transition-state theory on ωB97M-V//r2SCAN+rVV10 predicts that tetrakis(dimethylamido)hafnium adsorbed on a full inhibitor layer of phenylphosphonic acid (bound by PhPO3H2 + OH* → PC6H5O3* + H* + H2O; 3.3 per nm²) on OH-terminated amorphous HfO2 (6.7 OH nm⁻²) (supercell area of 1.19 nm²) (remark: not checked against measurements; one patch of a glass that a learned potential made; with estimated vibrations) has an activation energy of non-dissociative desorption at 250 °C (Arrhenius) of 1.06 eV, a 150 °C rate constant for desorption as the intact molecule, as log10(k/s⁻¹) of 6.4, a 250 °C rate constant for desorption as the intact molecule, as log10(k/s⁻¹) of 8.9 and a 350 °C rate constant for desorption as the intact molecule, as log10(k/s⁻¹) of 10.5.